DFT results

When CdSnP2 in R3m is calculated with GGA-PBEsol, the lattice constant a is 4.167 Å, the lattice constant c is 20.21 Å, the density is 4.804 g/cm³, the mean distance to the nearest neighbour is 2.501 Å, the shortest distance from Cd to its first shell of neighbours is 2.486 Å and the longest distance from Cd to its first shell of neighbours is 2.626 Å. Measurements on CdSnP2 (chalcopyrite, I-42d) find a density of 4.86 g/cm³ (from lattice constants).
When Zr2TlC in P63/mmc (+1.5% biaxial strain in the (11-20) plane) is calculated with GGA-PBEsol, the lattice constant a is 3.372 Å, the lattice constant c is 15.09 Å, the density is 9.014 g/cm³, the mean distance to the nearest neighbour is 2.512 Å, the shortest distance from C to its first shell of neighbours is 2.284 Å and the longest distance from C to its first shell of neighbours is 2.308 Å. Experiment gives unstrained Zr2TlC (M2AX (211 MAX phase), P63/mmc) a = 3.36, c = 14.78 Å and a density of 9.17 g/cm³ (theoretical density from lattice parameters).
When Ga1 In6 P7 in R3m, rhombohedral (-0.8% biaxial strain in the (0001) plane) is calculated with GGA-PBEsol, the lattice constant a is 4.081 Å, the lattice constant c is 70.93 Å, the density is 4.749 g/cm³, the mean distance to the nearest neighbour is 2.492 Å, the shortest distance from In to its first shell of neighbours is 2.518 Å and the longest distance from In to its first shell of neighbours is 2.550 Å.
When Ag2 Li3 Mg3 in Amm2, orthorhombic (-1% biaxial strain in the (001) plane) is calculated with GGA-PBEsol, the lattice constant a is 4.763 Å, the lattice constant b is 5.830 Å, the lattice constant c is 10.27 Å, the density is 3.604 g/cm³, the mean distance to the nearest neighbour is 2.848 Å and the shortest distance from Mg to its first shell of neighbours is 2.817 Å.
We ran GGA-PBEsol on Al2 C1 S1 in P3m1, trigonal (-2.4% biaxial strain in the (11-20) plane) and found that its lattice constant a is 3.385 Å, its lattice constant c is 5.882 Å, its density is 2.740 g/cm³, its mean distance to the nearest neighbour is 2.016 Å, its shortest distance from Al to its first shell of neighbours is 1.891 Å and its longest distance from Al to its first shell of neighbours is 2.007 Å.
When Cu1 Pb4 S4 Se4 in R3m, rhombohedral is calculated with GGA-PBE, the lattice constant a is 8.018 Å, the lattice constant c is 19.36 Å, the density is 6.177 g/cm³ and the mean distance to the nearest neighbour is 2.594 Å.
When Al2PBi in R-3m (-2.4% biaxial strain in the (0001) plane) is calculated with GGA-PBEsol, the lattice constant a is 3.602 Å, the lattice constant c is 21.39 Å, the density is 6.092 g/cm³, the mean distance to the nearest neighbour is 2.625 Å, the shortest distance from Bi to its first shell of neighbours is 3.018 Å and the longest distance from Bi to its first shell of neighbours is 3.018 Å.
When CdHgTe2 in P-6m2 (at 2 GPa) is calculated with GGA-PBE (remark: doubtful), the lattice constant a is 4.901 Å, the lattice constant c is 6.438 Å, the mean distance to the nearest neighbour is 2.829 Å, the shortest distance from Te to its first shell of neighbours is 2.829 Å and the longest distance from Te to its first shell of neighbours is 2.829 Å.